When NaCuO in I4/mmm is calculated with BSE on r2SCAN, the linear dichroism of the O K edge is 1.42 Mb and the depth of the O K edge's first peak under the conduction band by the Bethe-Salpeter equation is 0.5 eV.
When Ba2CuO2I in P21/m, #11 is calculated with BSE on r2SCAN, the linear dichroism of the O K edge is 2.01 Mb and the depth of the O K edge's first peak under the conduction band by the Bethe-Salpeter equation is 1.1 eV.